First-principles data

a-In–Ga–Zn–O with cation ratio In:Ga:Zn = 1:1:4, Zn atom (bonded to 4 O; 3.31 Å from the defect) at an O vacancy holding one H (charge -1; as H on metal; the missing O was bonded to 1 In and 2 Zn; nearest metals Zn at 1.6 Å, Zn at 1.8 Å, In at 1.8 Å, Zn at 2.8 Å and In at 2.9 Å) by r2SCAN (remark: not checked against measurements; a learned potential made the glass; metals trap two of the electrons, and in HSE06 such forms are almost never as stable as charge +1; without the cell's charged background, about 0.2 eV higher per unit of positive charge; with the core hole its sign may differ) -> initial-state Zn 1s binding-energy shift (relative to its element's mean in the defect-free film) 0.06 eV, initial-state Zn 1s binding-energy shift (relative to the same atom without the defect) -0.07 eV
interstitial H near the interface of Si3N4 with GaN of either polarity, 2.3 Å from interface 1 on the GaN side, Ga-polar GaN(0001)/Si3N4, bound to 1 N in the +1 charge state and 2 Ga in the -1 state by HSE06 (remark: one site in one model; one charge is only metastable; this method missed its lab check) -> transition level above valence band of GaN (+1/0) 3.76 eV, transition level below conduction band of GaN (+1/0) -0.55 eV, transition level above valence band of amorphous Si3N4 (+1/0) 3.22 eV, transition level below conduction band of amorphous Si3N4 (+1/0) 1.23 eV